First-principles data

At the LAK on r2SCAN geometries level, an O atom (bonded to 4 Zn; 3.24 Å from the defect) at an O vacancy (charge +2; the missing O was bonded to 1 In, 1 Ga and 1 Zn; nearest metals Zn at 1.7 Å, In at 2.1 Å, Ga at 2.9 Å, Zn at 3.2 Å and Zn at 3.5 Å) in amorphous InGaZnO₄ cooled from the melt at 270 K/ps (remark: such values missed their lab check; a learned potential made the glass; includes a lasting rearrangement of the glass) shows a quadrupole coupling C_Q of ¹⁷O of -1.63 MHz.

At the scalar-relativistic Hartree-Fock level, a pair of neutral Br and Pt atoms in vacuum (lowest-energy state found, with respect to the isolated atoms) (remark: not checked against measurements) shows an interaction energy (0.35 Å apart) of 9326.4 eV, an interaction energy (0.4 Å apart) of 6418.7 eV, an interaction energy (0.45 Å apart) of 4530.1 eV, an interaction energy (0.5 Å apart) of 3225.0 eV, an interaction energy (0.6 Å apart) of 1697.0 eV and an interaction energy (0.7 Å apart) of 967.5 eV.

At the r2SCAN on r2SCAN+rVV10 geometries level, a C atom (bonded to H, 2 C and Zr; one of 5 alike) of intact adsorbed ZrCp(NMe2)3 on adsorbate-free Mo(110) (0.89 nm⁻² coverage) shows a Bader charge of C (ground state) of -0.17 e and a range of the initial-state C 1s shifts over the like atoms (highest less lowest) of 0.10 eV.

At the RPBE level, a 3-atom W cluster on bare Ti-terminated TiN(111) (lowest-energy geometry found, no chemical reaction with the support) (remark: the same calculation in r2SCAN+rVV10 missed its lab check; the program warned about an electronic state; the slab's magnetism may be an artefact) shows a binding energy per atom against isolated adatoms (positive if bound) of 1.03 eV and an energy to detach one atom as an isolated adatom of 1.47 eV.

According to r²SCAN, hcp Ru(11-22) with a flat, clean surface ((1×1) surface cell) has a relaxation of the top interlayer spacing (negative if it contracts) of -13.9 %.

According to binary-encounter-Bethe (BEB) theory on Hartree-Fock orbitals with an ωB97M-V threshold, gaseous SiF3O (name: trifluorosiloxy radical) (remark: not checked against measurements) has an electron-impact ionization rate coefficient (Maxwellian electrons, kT = 2 eV) of 6.9e-18 m³/s, an electron-impact ionization rate coefficient (Maxwellian electrons, kT = 3 eV) of 1.4e-16 m³/s, an electron-impact ionization rate coefficient (Maxwellian electrons, kT = 5 eV) of 2e-15 m³/s and an electron-impact ionization rate coefficient (Maxwellian electrons, kT = 10 eV) of 1.9e-14 m³/s.

At the CCSD(T)//ωB97X-D3(BJ) level, the electron-induced dipolar dissociation of gaseous SeBr₂ into Br⁻ and SeBr⁺ (remark: not checked against measurements) shows a thermochemical threshold energy at 0 K of 7.80 eV.

According to PBEsol, B at an interstitial site in MgO (minimum-energy geometry along the jump path) (remark: not checked against measurements) has a relaxation volume (charge +3, Fermi level at the valence band top) of 18.0 Å³ and a relaxation volume (charge +3, Fermi level at the conduction band bottom) of 47.3 Å³.

According to dielectric-dependent range-separated hybrid r2SCAN, an adatom of Cl on free-standing monolayer 1T-HfS2 has a most stable charge with Fermi level in mid gap of -1 e, a highest stable charge of 1 e and a lowest stable charge of -1 e.

At the PBEsol level, Nb in Im-3m (in shear on (112) along [-1-11], other stresses relaxed) (remark: not checked against measurements) shows an engineering shear strain at the peak stress of 21 %.

According to DD-r2SCAN, a Rh-for-Si substitution in β-Si₃N₄ in P6₃/m (total spin moment of 2 μB in the -1 charge state and 3 μB in the -2 charge state) (remark: such barriers missed their lab check, and real ones can be far lower) has a classical capture barrier from the configuration-coordinate curves (electron capture at charge -1) of 1.71 eV, a Marcus capture barrier (electron capture at charge -1) of 1.80 eV and a Marcus capture barrier (hole capture at charge -2) of 2.22 eV.

At the r2SCAN+rVV10 level, wz-AlN with a cation-site B concentration of 4.17% ((0001) thin film under 0% biaxial strain, one quasirandom Al₄₆B₂N₄₈ supercell) (remark: not checked against measurements) shows a static permittivity perpendicular to c (at fixed strain) of 7.99 and a static permittivity along c (at fixed strain) of 9.32.